Simulation summary

1. AlMoW (I4mm), (100) surface plane, 6.5 Å thick layer: PET-OMat-S (machine-learned potential) E_surf 2.7 J/m²
2. orthorhombic tridymite (O2Si) (C2221), (110) surface plane, 8.8 Å thick layer: SevenNet-0+D3(BJ) (machine-learned potential) E_surf 1.6 J/m²; vs measured: O2Si (amorphous): mean surface energy = 0.27 J/m² (surface enthalpy)
3. PtNiSi2 (Pmn21), (100) surface, 7.0 Å film: PBE (remark: doubtful: it includes the strain energy of another functional's geometry) E_surf 1.7 J/m²
4. CaO6SrTi2 (I-42m), (100) surface plane, 5.4 Å thick layer: PBE (remark: doubtful: it includes the strain energy of another functional's geometry) E_surf 0.8 J/m²
5. Al3Ni2 (R-3m), (10-11) surface, 4.7 Å film: EAM (force field) E_surf 1.7 J/m²
6. Pt2Si3 (P63/mmc), (0001) surface, 6.0 Å film: PBEsol E_surf 1.4 J/m²
7. B2InSb3 (Imm2), (100) surface plane, 7.9 Å thick layer: PBE E_surf 0.5 J/m²
8. Ag2CaP2 (I4/mmm), (100) surface plane, 8.4 Å thick layer: PBE E_surf 0.7 J/m²
9. FeNi4Pt2 (R-3m), (11-20) surface plane, 6.6 Å thick layer: EAM (force field) E_surf 2.4 J/m²
10. rock-salt OSr, (001) surface plane, 15.4 Å thick layer: SevenNet-l3i5 (machine-learned potential) E_surf 0.5 J/m²
11. BrCl4K5 (R-3m), (11-20) surface plane, 4.6 Å thick layer: PET-OMat-S+D3(BJ) (machine-learned potential) E_surf 0.3 J/m²
12. In2Al5 (C2/m), (100) surface, 13.4 Å film: PBEsol+D3(BJ) (remark: doubtful: it includes the strain energy of another functional's geometry) E_surf 1.3 J/m²
13. AgGeSc (P-62m), (10-10) surface plane, 3.9 Å thick layer: r²SCAN E_surf 1.4 J/m²
14. AuIn3Sn (Cm), (010) surface plane, 3.5 Å thick layer: PBEsol E_surf 0.6 J/m²
15. ClK2PPb (Cmmm), (100) surface plane, 6.5 Å thick layer: PBEsol (remark: doubtful: it includes the strain energy of another functional's geometry) E_surf 0.0 J/m²
16. Mg5S4Te (R-3m), (11-20) surface plane, 5.7 Å thick layer: PBEsol E_surf 0.9 J/m²